DFT results

crystal, symmetry, theory, result, experimental value
potassium aluminum molybdate, "P3̄m1, #164", r2SCAN, D_calc 3.42 g/cm³; signed distance to the hull of all other phases (positive above) -15 meV per atom; cohesive energy 5.64 eV/atom, density 3.4 g/cm³ (X-ray density)
TiMoSn, "Cmcm, #63", r2SCAN, D_calc 8.14 g/cm³; cohesive energy 4.55 eV/atom; DOS(E_F) 0.409 per eV per atom, -
La₃Sn, "P6₃/mmc, #194", r²SCAN+rVV10, D_calc 7.04 g/cm³; signed distance to the hull of all other phases (positive above) 19 meV per atom; cohesive energy 4.60 eV/atom; DOS(E_F) 1.16 per eV per atom, -
Ca₃Au₃SnAs₂, "P6̄2m, #189", r2SCAN, D_calc 8.24 g/cm³; signed distance to the hull of all other phases (positive above) 42 meV per atom; cohesive energy 3.72 eV/atom; DOS(E_F) 0.19 per eV per atom, -
GaSbO4, P-421m, r2SCAN, D_calc 6.57 g/cm³; signed distance to the hull of all other phases (positive above) -102 meV per atom; cohesive energy 4.59 eV/atom, "GaSbO4 (tetragonal, P42/mnm): density 6.57 g/cm³"
NaSrAg₂P₂, "P3̄m1, #164", r2SCAN, D_calc 4.87 g/cm³; signed distance to the hull of all other phases (positive above) 63 meV per atom; cohesive energy 3.12 eV/atom; DOS(E_F) 0.22 per eV per atom, -
orthorhombic silicon diphosphide, "Pnma, #62", r²SCAN+rVV10, D_calc 2.42 g/cm³; signed distance to the hull of all other phases (positive above) 18 meV per atom; cohesive energy 4.12 eV/atom, -
GaAlAs₂, "P4̄m2, #115", r²SCAN+rVV10, D_calc 4.53 g/cm³; signed distance to the hull of all other phases (positive above) 2 meV per atom; cohesive energy 3.75 eV/atom, -
YbAuIn, "P6̄2m, #189", r2SCAN, D_calc 11.66 g/cm³; signed distance to the hull of all other phases (positive above) -43 meV per atom; cohesive energy 3.42 eV/atom; DOS(E_F) 0.95 per eV per atom, -
Rb2KYF6, R-3, r2SCAN, D_calc 3.46 g/cm³; signed distance to the hull of all other phases (positive above) 11 meV per atom; cohesive energy 4.75 eV/atom, -
Rb2TlSn3F9, Amm2, PBEsol, D_calc 4.59 g/cm³, -
indium monosulfide, "R3̄m, #166", r2SCAN, D_calc 5.13 g/cm³; signed distance to the hull of all other phases (positive above) 107 meV per atom; cohesive energy 3.28 eV/atom, "InS (orthorhombic, Pnnm): density 5.2 g/cm³ (298 K)"
HgF2, Fm-3m, optB86b-vdW, D_calc 9.11 g/cm³; signed distance to the hull of all other phases (positive above) -189 meV per atom, -
gold(I) cyanide, "P6mm, #183", rev-vdW-DF2, D_calc 7.27 g/cm³; signed distance to the hull of all other phases (positive above) 393 meV per atom, "density 7.2 g/cm³ (hexagonal, 298 K)"
KTlCl2, Fm-3m, r2SCAN, D_calc 4.71 g/cm³; signed distance to the hull of all other phases (positive above) 30 meV per atom; cohesive energy 3.06 eV/atom, -
NaInSe₂, "I4̄2d, #122", r2SCAN, D_calc 4.04 g/cm³; signed distance to the hull of all other phases (positive above) 9 meV per atom; cohesive energy 3.14 eV/atom, -